Simulation summary

1. Mn2Ni3Zn (space group P4/mmm, no. 123): DFT-r2SCAN colour parameter L* 75, a* 1, b* 7, chroma C* 7
2. CaMg8Cu4 (space group I4/mmm): DFT-r2SCAN colour parameter L* 89, a* 1, b* 6, chroma C* 6
3. Y5GeAs4 (space group I4/m, no. 87): DFT-r2SCAN colour parameter L* 63, a* 2, b* 0.00, chroma C* 2
4. Ca3HfNb3N8 (space group R-3m, no. 166): DFT-r2SCAN colour parameter L* 63, a* -5, b* -7, chroma C* 8